Calculated properties

SevenNet-l3i5 (machine-learned potential) predicts that tetragonal KYIrO4 [I4mm, tetragonal] has a volume of 13.6 Å³ per atom.
PBE+D3(BJ) gives K3SI [R3] (remark: without LO-TO splitting) a highest zone-center phonon frequency of 238 cm⁻¹.